First-principles data

When P on O's site in B-Nb2O5 in C2/c (on the 4e site with 2 Nb neighbours at a mean 1.93 Å) is calculated with r2SCAN meta-GGA, the nearest-neighbor P-Nb distance (charge state -1) is 2.32 angstrom and the magnitude of the P displacement from its lattice site for defect charge -1 is 0.66 angstrom.